First-principles data

Q: What does r²SCAN give for VTa7Ga8F48 (space group P1)?
A: The maximum magnetic moment on an individual atom is 0.77 Bohr magnetons and the saturation magnetic polarisation Js is 0.02 T.

Task: estimate the r²SCAN result for Co10Ge3O16 (space group R-3m) (remark: the magnetic order is undecided).
Answer: maximum magnetic moment on an individual atom 2.55 Bohr magnetons, saturation magnetic polarisation Js 0.24 T and lowest energy among non-FM spin configurations, referenced to FM -44 meV per magnetic atom